First-principles data

Task: estimate the PET-OMat-S (machine-learned potential) result for Na3In (Fm-3m, no. 225) (lattice parameters set to Na3Hg values).
Answer: lowest optical phonon at the zone centre (negative if imaginary) 82.45 cm⁻¹

Task: estimate the RPBE result for Ti7TaSiC3 (Cm, no. 8).
Answer: density of states within about 0.4 eV of the Fermi level 0.703 states/eV per atom

Task: estimate the PBE+D3(BJ) result for α-CaAlF5 (applied [001]–[010] shear of +4.5%).
Answer: electron effective mass 0.57 m_e

Q: What does PBE give for LaNbO4 (P-4m2)?
A: The density is 6.387 g/cm³, the mean distance to the nearest neighbour is 2.158 Å, the lattice constant a is 3.642 Å, the lattice constant c is 5.799 Å and the mean distance from the La site to its 4 nearest neighbours is 2.287 Å.
As measured, LaNbO4 (monoclinic, C2/c) has a density of 5.906 g/cm³ (powder, X-ray density, XRD unit cell).